Crystal & Space group & Case & Method & Hole eff. mass (directional harmonic avg.) [m_e] & E(ε) − E(0) [meV/atom] & Mean in-plane stress (negative in compression) [GPa] \\
\hline
WMoSe$_{2}$Te$_{2}$ & P3m1 & (0001) plane strained biaxially by +1% & rev-vdW-DF2 & 1.008 & 2.487 & 1.768 \\